Calculated properties

Neutral V_S (next to 3 Bi) in a sheet of SnBiSbS4 (28-atom host supercell) was studied in GGA-PBEsol, where its height between the outermost atoms equals 9.784 Å, its mean outward shift of the defect site's first shell of neighbours equals -0.058 Å and its largest shift of a host atom equals 0.109 Å.
monoclinic ordered MoAs0.5P1.5 (space group Cm, #8) was studied in LAK (remark: doubtful: it includes the strain energy of another functional's geometry), where its energy of mixing from MoP2 and MoAs2 in the C2/m structure equals 29.64 meV/atom.
monoclinic ordered MoS0.75Te1.25 (space group Pm, #6) was studied in PBE+D3(BJ), where its lattice constant a equals 6.036 Å, its lattice constant b equals 3.319 Å, its lattice constant c equals 13.39 Å, its density equals 6.954 g/cm³, its mean distance to the nearest neighbour equals 2.559 Å and its β of the conventional cell equals 95.76 °.
Neutral As_i in cubic BAs (space group F-43m, #216) (54-atom host supercell) was studied in GGA-PBE, where its largest shift of a host atom equals 0.841 Å.
Within HSE06@PBE, monoclinic GeSi2N4(010) (space group P21/m, #11) (6.0 Å thick layer) is found to have an electron affinity of 4.23 eV.
Within GGA-PBEsol, neutral V_Ge (next to 3 Ge and 1 Si) in rhombohedral Ge3Si11 (space group R3m, #160) (42-atom host supercell) (remark: doubtful) is found to have a net spin moment of the cell of 0.210 μB and a largest spin moment on one atom of 0.019 μB.
Within RPBE, Ag2PbSiS4 (space group Aem2) (remark: doubtful: the gap is so narrow that the bands may be inverted) is found to have an electron effective mass of 0.48 m_e.
Within GGA-PBE, rhombohedral ordered Mg0.2Zn0.8S (space group R3m, #160) is found to have a shear modulus (Hill average) of 26.95 GPa, a Young's modulus (Hill average) of 71.95 GPa, an elastic constant C11 of 112.8 GPa and an elastic constant C12 of 51.02 GPa.